DFT results

r2SCAN gives hexagonal Ti2InC (space group P63/mmc, #194) (uniaxial strain ∥ [0001]: -2.25%) a D(E) averaged from about 0.2 eV below to about 0.2 eV above E_F of 0.290 states/eV per atom, an energy relative to the unstrained structure of 6.182 meV/atom and a uniaxial stress (tension positive) of -5.896 GPa.
LDA predicts that orthorhombic CoNiB2 (space group Pmn21, #31) has a D(E) averaged from about 0.2 eV below to about 0.2 eV above E_F of 0.455 states/eV per atom.
HSE06 predicts that orthorhombic Cu2CdPbS2Te2 (space group Fmm2, #42) (under 2 GPa) has a D(E) averaged from about 0.2 eV below to about 0.2 eV above E_F of 0.038 states/eV per atom.
PBEsol gives rhombohedral Zr2SbS (space group R3m, #160) a D(E) averaged from about 0.2 eV below to about 0.2 eV above E_F of 0.577 states/eV per atom, a Fermi-surface average of v_F of 4.984 10⁵ m/s, an isotropic shear modulus μ (Hill approximation) of 65.15 GPa, a Hill-averaged Young's modulus of 166.4 GPa, a C11 of 187.6 GPa and a C12 of 69.35 GPa.
SCAN gives NbHf3C4 (space group Pmmm) a D(E) averaged from about 0.2 eV below to about 0.2 eV above E_F of 0.197 states/eV per atom.
vdW-DF-cx predicts that orthorhombic CoB (space group Cmcm, #63) has a D(E) averaged from about 0.2 eV below to about 0.2 eV above E_F of 0.363 states/eV per atom and a Fermi-surface average of v_F of 3.157 10⁵ m/s.
OFR2 gives BaLaSc2O6 (space group Fm-3m) a D(E) averaged from about 0.2 eV below to about 0.2 eV above E_F of 0.765 states/eV per atom.
LDA gives tetragonal LaPtIn3 (space group I4mm, #107) a D(E) averaged from about 0.2 eV below to about 0.2 eV above E_F of 0.506 states/eV per atom.